NbW3S4Se4 (space group Pm), neutral Se-on-W antisite (next to 2 S and 4 Se), 24-atom cell by DFT-LDA → density of states within about 0.4 eV of the Fermi energy 0.399 states/eV per atom
MnNiP (space group #189), Se atom occupying a P lattice site (next to 3 Mn and 6 Ni), 16.7% Se substitution by TPSS → density of states within about 0.4 eV of the Fermi energy 0.654 states/eV per atom, near-E_F spin polarization -36.87 %, total spin moment m_s of the cell 13.67 μB, largest local spin magnetic moment μ_spin 2.397 μB
TaMoSe4 (space group #8), neutral vacant Mo site, calculated in a cell of 36 atoms by r²SCAN+rVV10 → density of states within about 0.4 eV of the Fermi energy 0.385 states/eV per atom
Ni7Pt (space group Fm-3m) by GGA-PBE → density of states within about 0.4 eV of the Fermi energy 1.528 states/eV per atom, near-E_F spin polarization -64.60 %, largest local spin magnetic moment μ_spin 0.802 μB
ScZnSi (space group #187) by r²SCAN+D3(BJ)-ATM → density of states within about 0.4 eV of the Fermi energy 0.389 states/eV per atom
Sn2PbSiGe4 (space group #6) by r2SCAN meta-GGA → density of states within about 0.4 eV of the Fermi energy 0.083 states/eV per atom
L12 Pd3Pt by GGA-PBEsol (remark: doubtful) → density of states within about 0.4 eV of the Fermi energy 1.548 states/eV per atom
CuTe, Cl atom occupying a Te lattice site in a sheet, 25% Cl substitution by GGA-PBEsol → density of states within about 0.4 eV of the Fermi energy 0.500 states/eV per atom
La3Si2 (space group #127) by GGA-PBE → density of states within about 0.4 eV of the Fermi energy 1.042 states/eV per atom
K3Ba (space group #225) by LDA (VWN) → density of states within about 0.4 eV of the Fermi energy 1.184 states/eV per atom
MgCu2ZrC2 (space group #123) by revTPSS → density of states within about 0.4 eV of the Fermi energy 0.482 states/eV per atom
CrTiN2 (space group #166), W atom occupying a Ti lattice site, site fraction 1/7 by WC → density of states within about 0.4 eV of the Fermi energy 0.423 states/eV per atom, near-E_F spin polarization -9.98 %, total spin moment m_s of the cell 13.94 μB, largest local spin magnetic moment μ_spin 2.312 μB
linzhiite (FeSi2) by GGA-PBEsol → density of states within about 0.4 eV of the Fermi energy 0.369 states/eV per atom
GeSi2C2Sn (space group #156) by r2SCAN meta-GGA → density of states within about 0.4 eV of the Fermi energy 0.088 states/eV per atom
Co4HfZrGe4 (space group #65) by r2SCAN meta-GGA → density of states within about 0.4 eV of the Fermi energy 0.587 states/eV per atom
MgAlB4 (space group #71), neutral vacant Mg site, calculated in a cell of 24 atoms by rev-vdW-DF2 → density of states within about 0.4 eV of the Fermi energy 0.198 states/eV per atom
Ti4Si3Ge (space group #10) by SCAN → density of states within about 0.4 eV of the Fermi energy 0.567 states/eV per atom
CdAg5In2 (space group I4/mmm) by r2SCAN meta-GGA → density of states within about 0.4 eV of the Fermi energy 0.282 states/eV per atom
NaZrAl4 (space group Pm) by DFT-LDA → density of states within about 0.4 eV of the Fermi energy 0.474 states/eV per atom
ZrTiInC (space group P-6m2) by GGA-PBEsol → density of states within about 0.4 eV of the Fermi energy 0.359 states/eV per atom
L12 Ag3Au, neutral vacant Ag site, calculated in a cell of 32 atoms by GGA-PBE (remark: doubtful) → density of states within about 0.4 eV of the Fermi energy 0.268 states/eV per atom
Ta2ZnS4 (space group #164) by vdW-DF (remark: doubtful) → density of states within about 0.4 eV of the Fermi energy 0.156 states/eV per atom
Ba2Mn2Bi2O (space group #194) by rev-vdW-DF2 (remark: not the ground state) → density of states within about 0.4 eV of the Fermi energy 0.474 states/eV per atom, near-E_F spin polarization -28.97 %, largest local spin magnetic moment μ_spin 4.035 μB
Ta3NbC4 (space group #123), neutral vacant Nb site, calculated in a cell of 32 atoms by GGA-PBE → density of states within about 0.4 eV of the Fermi energy 0.309 states/eV per atom